Simulation summary

compound & case & theory & remark & O K-edge XANES onset shift (same atom, with defect minus without) [eV] & change in oxygen K-edge X-ray absorption centroid energy from that of the same atom without the defect [eV] \\
\hline
InGaZnO$_4$ (amorphous, quench rate = 270 K/ps) & O atom (neighbours Ga at 2.01 Å (which has 5 O), In at 2.11 Å (5 O), In at 2.17 Å (6 O); 2.05 Å from the defect) at an O vacancy (charge +2; the missing O was bonded to 3 In and 1 Ga; nearest metals In at 2.0 Å, In at 2.2 Å, Ga at 2.8 Å, In at 2.8 Å and In at 3.5 Å) & r2SCAN with half a core hole & such values missed their lab check; a learned potential made the glass; the structure isn't a minimum in HSE06; includes a lasting rearrangement of the glass & -0.80 & -0.36 \\